Computed values

Q: What does HSE06 give for the (11-20) surface of V4InGaC2 [P-6m2] (7.4 Å film)?
A: The theoretical band gap Eg is 0.00 eV.

Task: estimate the PBEsol result for a (1 0 0)-oriented surface of NiAgCu2 [I4/mmm, tetragonal] (7.5 Å thin film).
Answer: theoretical band gap Eg 0.00 eV

Task: estimate the HSE06 result for a (11-20)-oriented surface of Li2PbF6 [P-31m, trigonal] (10.1 Å thin film).
Answer: theoretical band gap Eg 2.20 eV

Q: What does LDA give for a (1 0 0)-oriented surface of Si7C [I-42m, tetragonal] (7.8 Å thin film)?
A: The theoretical band gap Eg is 0.00 eV.